DFT results

Calculations on a neutral ruthenium vacancy (VRu) in TaRu₃ in Pm3̄m, no. 221 (32-atom cell, Ta-rich growth conditions) with GGA-PBE (remark: doubtful: it includes the strain energy of another functional's geometry) yield a formation energy of 1.88 eV.